[DD-PBE0 on HSE06 geometries] HfZrO₄ [Pc], complex of N replacing O and Ta replacing Hf, polar orthorhombic phase, Hf and Zr in alternate (001) planes, charge -1, spin 1/2, on the O site with 2 Hf and 2 Zr at a mean 2.19 Å, about C1 symmetry, nucleus: Zr with 6 O at 2.07 to 2.28 Å and 1 N at 2.09 Å, 3.42 Å from the atom with the most spin: net spin within the atom's Voronoi cell = 0.012 electrons
[PBEsol on HSE06 geometries] α-Ge, substitutional Cr atom, at the measured lattice, charge -1, spin 3/2, about C3v symmetry, nucleus: Ge with 4 Ge at 2.42 to 2.45 Å, 4.12 Å from the atom with the most spin, mean of 3 alike (remark: may be spin-contaminated; sensitive to the k-mesh): net spin within the atom's Voronoi cell = 0.014 electrons